| Compound | Method | Interface energy [J/m²] |
|---|---|---|
| MoIr/CdTe(110) Schottky junction | r²SCAN | 1.56 |
| TiAl2/c-BN(001) Schottky junction | r²SCAN | 2.43 |
| PdSb2/AlGaAs2(001) Schottky junction | r²SCAN | 1.01 |
| Zr2Ni on O-terminated diamond(110) | r²SCAN | -4.80 |